Computed values

TiNbN2 (R-3m) | PET-OMAD-S (machine-learned potential) | heat of formation: -1.58 eV per atom
HfPt3Se8 (C2/m) | LDA (remark: doubtful: it includes the strain energy of another functional's geometry) | heat of formation: -0.55 eV per atom
TaNb2N3 (Cmcm), Cmcm ordering, 44% unlike pairs | MACE-MPA-0 (machine-learned potential) | heat of formation: -1.10 eV per atom
ordered TaW0.5Mo0.5S4 (Pmm2) | PBE+D3(BJ) | heat of formation: -1.06 eV per atom
AsSbSeTe2 (Cm) | PET-MAD-S 1.6+D3(BJ) (machine-learned potential) | heat of formation: -0.12 eV per atom
In3P2As (P3m1) | PBE+D3 | heat of formation: -0.27 eV per atom
orthorhombic InS (Pnnm), started as P21/c | GGA-PBEsol | heat of formation: -0.55 eV per atom [measured: formation enthalpy -133.9 kJ/mol (298 K)]
Ge2Sb2Se2Te3 (Cm) | GGA-PBE (remark: doubtful: it includes the strain energy of another functional's geometry) | heat of formation: -0.10 eV per atom
ordered Ge0.75Si0.25O2 (Pmm2) | PW91 (remark: doubtful: it includes the strain energy of another functional's geometry) | heat of formation: -1.80 eV per atom
LuVAs2Cl2 (Pm) | PBE+D3(BJ) | heat of formation: -0.86 eV per atom
YAgSi (P-62m) | r²SCAN (remark: doubtful: it includes the strain energy of another functional's geometry) | heat of formation: -0.65 eV per atom
eta-Hf3N2 (R-3m) | PET-MAD-S 1.6 (machine-learned potential) | heat of formation: -1.58 eV per atom
ZrTaSi2 (Pmmm) | MACE-MPA-0 (machine-learned potential) | heat of formation: -0.35 eV per atom
Ce2Co2AlAs (P4mm) | PET-OMat-S (machine-learned potential) | heat of formation: -0.56 eV per atom
BaFe2ZrO6 (P4/mmm) | GGA-PBEsol (remark: doubtful) | heat of formation: -2.06 eV per atom
GaAl2BAs4 (Cm) | SevenNet-l3i5 (machine-learned potential) | heat of formation: -0.22 eV per atom
AlBN2 (C2/m) | LDA | heat of formation: -1.13 eV per atom
SbPt7 (Fm-3m) | AM05 | heat of formation: -0.12 eV per atom
Ir2PtNiGe4 (Pm) | r²SCAN (remark: doubtful: it includes the strain energy of another functional's geometry) | heat of formation: -0.40 eV per atom
GaBN2 (R3m) | PET-OMAD-S (machine-learned potential) | heat of formation: -0.59 eV per atom
alpha-Si3N4 | SCAN (remark: doubtful: it includes the strain energy of another functional's geometry) | heat of formation: -1.34 eV per atom [measured: formation enthalpy -850.9 kJ/mol, or -1.26 eV/atom (α)]
SrGeTeS6 (P-31c) | SCAN (remark: doubtful: it includes the strain energy of another functional's geometry) | heat of formation: -0.47 eV per atom
K2La2Si3O10 (I4/mmm) | GGA-PBEsol | heat of formation: -2.80 eV per atom
La3GaBr3 (Pm-3m) | PET-OMat-S (machine-learned potential) | heat of formation: -1.51 eV per atom